DFT results

PBEsol run on BaNa2La in P4/mmm finished: density = 3.357 g/cm³, mean NN distance = 3.619 Å, cell length a = 3.619 Å, c = 12.17 Å, mean Na-site bond distance (CN = 13) = 3.954 Å
r2SCAN run on NbW4C5 in Amm2 finished: density = 13.88 g/cm³, mean NN distance = 2.202 Å, cell length a = 2.841 Å, b lattice parameter = 14.70 Å, c = 5.088 Å, mean Nb-site bond distance (CN = 6) = 2.255 Å
r2SCAN run on Cu3NiY4 in P4/mmm finished: density = 6.173 g/cm³, mean NN distance = 2.967 Å, cell length a = 3.434 Å, c = 13.80 Å, mean first-shell distance at the Y site = 3.100 Å
PBEsol run on Ag5Eu in F-43m finished: density = 9.814 g/cm³, mean NN distance = 2.894 Å, cell length a = 7.763 Å, mean Eu-site bond distance (CN = 16) = 3.255 Å
r2SCAN run on cadmium tin nitride in I-42d finished: density = 6.897 g/cm³, mean NN distance = 2.119 Å, cell length a = 5.080 Å, c = 9.672 Å, mean Sn-site bond distance (CN = 4) = 2.068 Å
r2SCAN run on chalcopyrite CuBSe2 finished: density = 5.703 g/cm³, mean NN distance = 2.163 Å, cell length a = 5.289 Å, c = 9.671 Å, average nearest-neighbor distance around B (CN = 4) = 2.090 Å
r2SCAN run on TaCuIr2 in Fm-3m finished: density = 18.00 g/cm³, mean NN distance = 2.661 Å, cell length a = 6.145 Å, mean Ta-site bond distance (CN = 8) = 2.661 Å
r2SCAN run on Zn2Pb2CdSe5 in R3m finished: density = 5.890 g/cm³, mean NN distance = 2.615 Å, cell length a = 4.163 Å, c = 59.31 Å, mean Pb-site bond distance (CN = 4) = 2.961 Å
r2SCAN run on ZrHf5O3 in P31m finished: density = 12.34 g/cm³, cell length a = 5.565 Å, c = 5.177 Å, mean first-shell distance at the Hf site = 2.884 Å
r2SCAN+D3(BJ) run on La3H3I2ClBr3 in Cm finished: density = 4.835 g/cm³, mean NN distance = 2.735 Å, cell length a = 7.144 Å, b lattice parameter = 12.37 Å, c = 7.738 Å, β angle of the conventional unit cell = 107.6 degrees
PBEsol run on KCl2 in C2/m finished: density = 1.948 g/cm³, mean NN distance = 2.656 Å, cell length a = 19.60 Å, b lattice parameter = 4.332 Å, c = 4.426 Å, β angle of the conventional unit cell = 93.43 degrees
r2SCAN run on GaIrLaN in P4/nmm finished: density = 9.863 g/cm³, mean NN distance = 2.162 Å, cell length a = 3.993 Å, c = 8.762 Å, mean Ir-site bond distance (CN = 8) = 2.637 Å